First-principles data

We ran HSE06 on monoclinic KAsSe2 [Cc, #9] and found that its calculated VBM–CBM gap is 2.49 eV.